Computed values

Within r2SCAN+rVV10 shifted to the HSE06 gap, RbNpH2Cl8 (P-1) is found to have a computed absorption onset relative to the band gap of 0.87 eV, a photon energy hν at the 10 per micron onset of direct absorption of 3.65 eV, an α at 589 nm (direct transitions only) of 0.00 per μm and an ideal solar cell efficiency for a 0.5 μm thick absorber with direct absorption only of 2.3 %.
Within r2SCAN+rVV10 shifted to the HSE06 gap, orthorhombic TiCs2SeS2 (Cmcm, orthorhombic) is found to have a computed absorption onset relative to the band gap of 0.00 eV, a photon energy hν at the 10 per micron onset of direct absorption of 2.29 eV, an α at 589 nm (direct transitions only) of 0.00 per μm and an ideal solar cell efficiency for a 0.5 μm thick absorber with direct absorption only of 18.8 %.
Within r2SCAN+U+rVV10 shifted to the HSE06 gap, rhombohedral iron tribromide (FeBr3) (R-3, rhombohedral) is found to have a computed absorption onset relative to the band gap of 0.09 eV, a photon energy hν at the 10 per micron onset of direct absorption of 2.48 eV, an α at 589 nm (direct transitions only) of 0.00 per μm and an ideal solar cell efficiency for a 0.5 μm thick absorber with direct absorption only of 14.4 %.
triclinic Bi2Se4Cl7 (P-1, triclinic) was studied in r2SCAN+rVV10 shifted to the HSE06 gap, where its computed absorption onset relative to the band gap equals 0.05 eV and its photon energy hν at the 10 per micron onset of direct absorption equals 1.75 eV.
Within r2SCAN+rVV10 shifted to the HSE06 gap, KGd2CuSe4 (Cmcm) is found to have a computed absorption onset relative to the band gap of 0.43 eV, a photon energy hν at the 10 per micron onset of direct absorption of 2.98 eV, an α at 589 nm (direct transitions only) of 1.1 per μm and an ideal solar cell efficiency for a 0.5 μm thick absorber with direct absorption only of 14.0 %.
Within r2SCAN shifted to the HSE06 gap, orthorhombic ZnSiAsP (I2_12_12_1, orthorhombic) is found to have a computed absorption onset relative to the band gap of 0.92 eV, a photon energy hν at the 10 per micron onset of direct absorption of 3.09 eV, an α at 589 nm (direct transitions only) of 0.025 per μm and an ideal solar cell efficiency for a 0.5 μm thick absorber with direct absorption only of 5.9 %.
rhombohedral Ga3SnB4O12 (R32, rhombohedral) was studied in r2SCAN shifted to the HSE06 gap, where its computed absorption onset relative to the band gap equals 0.48 eV, its photon energy hν at the 10 per micron onset of direct absorption equals 1.34 eV, its α at 589 nm (direct transitions only) equals 0.00 per μm and its ideal solar cell efficiency for a 0.5 μm thick absorber with direct absorption only equals 8.5 %.
orthorhombic HfAg2Cs2Te4 (C222, orthorhombic) was studied in r2SCAN+rVV10 shifted to the HSE06 gap, where its computed absorption onset relative to the band gap equals 0.60 eV, its photon energy hν at the 10 per micron onset of direct absorption equals 3.00 eV, its α at 589 nm (direct transitions only) equals 0.00 per μm and its ideal solar cell efficiency for a 0.5 μm thick absorber with direct absorption only equals 7.2 %.
Within r2SCAN+U shifted to the HSE06 gap, FeO(SO4) (C2/c) is found to have a computed absorption onset relative to the band gap of 0.08 eV, a photon energy hν at the 10 per micron onset of direct absorption of 2.03 eV and an ideal solar cell efficiency for a 0.5 μm thick absorber with direct absorption only of 23.6 %.
monoclinic VTl4Br7 (C2/m, monoclinic) was studied in r2SCAN+U+rVV10 shifted to the HSE06 gap, where its computed absorption onset relative to the band gap equals 0.23 eV, its photon energy hν at the 10 per micron onset of direct absorption equals 4.04 eV, its α at 589 nm (direct transitions only) equals 0.93 per μm and its ideal solar cell efficiency for a 0.5 μm thick absorber with direct absorption only equals 21.8 %.
Within r2SCAN shifted to the HSE06 gap + spin-orbit coupling, orthorhombic BiCa2BaNa3Sb2 (Amm2, orthorhombic) is found to have a computed absorption onset relative to the band gap of 0.51 eV, a photon energy hν at the 10 per micron onset of direct absorption of 1.91 eV, an α at 589 nm (direct transitions only) of 18 per μm and an ideal solar cell efficiency for a 0.5 μm thick absorber with direct absorption only of 19.6 %.
orthorhombic ZrAgDyS4 (Imma, orthorhombic) was studied in r2SCAN shifted to the HSE06 gap (remark: 4f levels left out), where its computed absorption onset relative to the band gap equals 0.26 eV, its photon energy hν at the 10 per micron onset of direct absorption equals 2.95 eV, its α at 589 nm (direct transitions only) equals 3.4 per μm and its ideal solar cell efficiency for a 0.5 μm thick absorber with direct absorption only equals 23.8 %.